Simulation summary

[HSE06] V_O + N near the interface of a-HfO2 on a-In3GaZn2O8, at a depth of 2.9 Å in amorphous In3GaZn2O8 from interface 1 (remark: one site in one model; a metastable level; the glass itself may hold the carrier; this method missed its lab check): transition level above valence band of amorphous In3GaZn2O8 (+2/+1) = 1.63 eV, transition level above valence band of amorphous In3GaZn2O8 (+1/0) = 1.73 eV
[TASK] a-Al2O3/a-In3GaZn2O8 interface with a nearby oxygen vacancy, site with 3 In and 1 Zn neighbors in amorphous In3GaZn2O8, 2.6 Å away from interface 1 (remark: one site in one model; a metastable level in HSE06; the glass itself may hold the carrier; not converged with the cell's size; the same calculation in HSE06 missed its lab check): transition level above valence band of amorphous In3GaZn2O8 (+1/0) = 1.27 eV